{"compound": "amorphous GaZnO_x (Ga/Zn = 1/2)", "system": "Zn atom (bonded to 5 O; 3.87 Å from the defect) at an O vacancy (charge +2; the missing O was bonded to 1 Ga and 3 Zn; nearest metals Zn at 2.1 Å, Zn at 2.3 Å, Zn at 2.5 Å, Ga at 3.1 Å and Zn at 3.3 Å)", "method": "LAK on r2SCAN geometries", "remark": "such values missed their lab check; a learned potential made the glass; includes a lasting rearrangement of the glass; the sign means little, as η is near 1", "zinc-67 quadrupolar coupling C_Q [MHz]": -23.9}
{"compound": "amorphous InZnO_x (In/Zn = 1/1)", "system": "Zn atom (bonded to 4 O at 1.85 to 2.05 Å), sample 6, generated by quenching, no defect introduced", "method": "HSE06 on r2SCAN geometries", "remark": "such values missed their lab check; a learned potential made the glass", "zinc-67 quadrupolar coupling C_Q [MHz]": -27.7}
{"compound": "amorphous InZnO_x (In/Zn = 1/2)", "system": "Zn atom (bonded to 4 O; 3.33 Å from the defect) at an O vacancy (charge +2; the missing O was bonded to 2 In and 2 Zn; nearest metals In at 2.4 Å, In at 2.4 Å, Zn at 2.5 Å, Zn at 2.5 Å and Zn at 2.8 Å)", "method": "HSE06 on r2SCAN geometries", "remark": "such values missed their lab check; a learned potential made the glass; includes a lasting rearrangement of the glass", "zinc-67 quadrupolar coupling C_Q [MHz]": 16.0}
{"compound": "amorphous InGaZnO_x (In/Ga/Zn molar ratio 1/3/2)", "system": "Zn atom (bonded to 4 O; 3.45 Å from the defect) at interstitial H (charge +1; as a hydroxyl; nearest metals Zn at 2.4 Å, In at 2.5 Å, Zn at 2.6 Å, Ga at 2.8 Å and Zn at 3.5 Å)", "method": "LAK on r2SCAN geometries", "remark": "such values missed their lab check; a learned potential made the glass", "zinc-67 quadrupolar coupling C_Q [MHz]": 13.1}
{"compound": "amorphous In-Ga-Zn oxide (In:Ga:Zn = 5:1:6)", "system": "Zn atom (with a share of the trapped electrons; neighbours O at 1.97, 1.98 and 2.06 Å; nearest metal In at 2.60 Å; 1.74 Å from the defect) at an O vacancy (charge 0; the missing O was bonded to 1 In and 2 Zn; nearest metals In at 1.3 Å, Zn at 1.7 Å, Zn at 2.7 Å, Zn at 2.8 Å and Zn at 3.2 Å)", "method": "HSE06 on r2SCAN geometries", "remark": "such values missed their lab check; a learned potential made the glass; includes a lasting rearrangement of the glass", "zinc-67 quadrupolar coupling C_Q [MHz]": 6.5, "EFG asymmetry parameter η": 0.57}
{"compound": "amorphous InGaZnO_x (In/Ga/Zn molar ratio 2/1/2)", "system": "Zn atom (neighbours O at 1.85, 1.94, 2.02 and 2.04 Å; nearest metal Zn at 2.84 Å; 2.36 Å from the defect) at an O vacancy (charge +2; the missing O was bonded to 1 In, 1 Ga and 2 Zn; nearest metals Ga at 2.1 Å, Zn at 2.4 Å, In at 2.6 Å, Zn at 2.8 Å and In at 3.1 Å)", "method": "r²SCAN", "remark": "such values missed their lab check; a learned potential made the glass; includes a lasting rearrangement of the glass", "zinc-67 quadrupolar coupling C_Q [MHz]": -29.2, "EFG asymmetry parameter η": 0.71}
{"compound": "amorphous InGaZnO_x (In/Ga/Zn molar ratio 3/2/1)", "system": "Zn atom (bonded to 4 O and 1 H; to 5 O without the defect; 1.76 Å from the defect) at an O vacancy with one H 2.9 Å away (charge -1; as H on metal; the missing O was bonded to 1 In, 1 Ga and 2 Zn; the metals nearest to the vacant site are Ga at 1.7 Å, In at 1.9 Å, Zn at 2.2 Å, Zn at 2.3 Å and In at 3.6 Å)", "method": "HSE06 on r2SCAN geometries", "remark": "such values missed their lab check; a learned potential made the glass; it may ionize in a larger cell; metals trap two of the electrons, and in HSE06 such forms are almost never as stable as charge +1", "zinc-67 quadrupolar coupling C_Q [MHz]": 12.6}
{"compound": "amorphous GaZnO_x (Ga/Zn = 1/5)", "system": "Zn atom (bonded to 4 O at 1.94 to 2.03 Å), sample 6, generated by quenching, no defect introduced", "method": "r²SCAN", "remark": "such values missed their lab check; a learned potential made the glass", "zinc-67 quadrupolar coupling C_Q [MHz]": -16.5, "EFG asymmetry parameter η": 0.52}